Crystal & Symmetry & Case & Theory & Result \\
\hline
MnAs₂O₄ & P4₂/mbc & T = 300 K & r2SCAN+U & median group velocity of heat-carrying phonons along the direction of highest thermal conductivity 2.2 km s⁻¹; median relaxation time of heat-carrying phonons along the highest-κ direction 9.1 ps \\
Ca₂MnGeO₆ & P2₁/c & T = 300 K & r2SCAN+U & frequency at 50% cumulative lattice thermal conductivity for 100 nm grains 113 cm^-1; frequency at 90% cumulative lattice thermal conductivity for 100 nm grains 296 cm^-1 \\